Simulation summary

NaTlReF₆ (P-31c) was studied in r2SCAN, where its magnetic moment per atom equals 0.0 μB per atom.

SrPd₄O₈ (R-3m) was studied in r2SCAN, where its magnetic moment per atom equals 0.0 μB per atom.

Sc₂MnGeSi (C2/m) was studied in r2SCAN, where its magnetic moment per atom equals 0.0 μB per atom.

Within r2SCAN+rVV10, Rb₂Ag₂US₄ (C2/m) is found to have a magnetic moment per atom of 0.2 μB per atom.

Cu₃P₂S₈ (P-3m1) was studied in r2SCAN+rVV10, where its magnetic moment per atom equals 0.2 μB per atom.

Within r2SCAN, V₃Co₄Zn (P4/mmm) is found to have a magnetic moment per atom of 0.6 μB per atom.

Within r2SCAN, KMnScS₃ (Cmcm) is found to have a magnetic moment per atom of 0.0 μB per atom.

Cr5Rh6Sb (C2/m) was studied in r2SCAN, where its magnetic moment per atom equals 0.0 μB per atom.

Within r2SCAN+rVV10, C16H14Ag2CuN6 (C2/c) is found to have a magnetic moment per atom of 0.0 μB per atom.

EuAsO₂Br (P2₁/m) was studied in r2SCAN, where its magnetic moment per atom equals 1.4 μB per atom.

LaYBi (P4/nmm) was studied in r2SCAN+rVV10, where its magnetic moment per atom equals 0.0 μB per atom.

CuPdPt₂O₆ (Cmmm) was studied in r2SCAN+U, where its magnetic moment per atom equals 0.0 μB per atom.